CaAl2B2O7 [R32], In substituting for Al, 1 in 8 / PBEsol / substitution energy E_sub: 4.53 eV
orthorhombic calcium metagermanate perovskite, Ca-site Sc (ScCa), 1 in 8 / PBEsol / substitution energy E_sub: -0.02 eV
NiRu5 [R32], Ni-site Co (CoNi), 1 in 4 / r²SCAN / cell length a: 4.615 angstrom / unit-cell parameter c: 12.71 angstrom / mean dopant-site bond length (CN = 12): 2.629 angstrom / volumetric strain based on volume per atom: -0.140 %
Nb9Ta [P4/mmm] / PBEsol / DOS within ~0.2 eV of E_F: 1.485 states/eV per atom